HfO2(-111) (monoclinic, clean surface), surface O atom (bonded to H and 2 Hf; 0.1 Å above the adsorbate-free surface's top heavy atom) beside reacted SiMe3(OH) (split into C3H9OSi (on Hf) and H (on O)), coverage 0.76 × 10¹⁴ cm⁻²
functional: PBEsol ΔSCF on r2SCAN+rVV10 geometries
remark: its lab check passed, but had no case like this; other products may be lower
E_B(O 1s) (adsorbate-free surface E_vac = 0, calibrated to one experimental line): 537.15 eV
O 1s CLS relative to the substrate component: 1.50 eV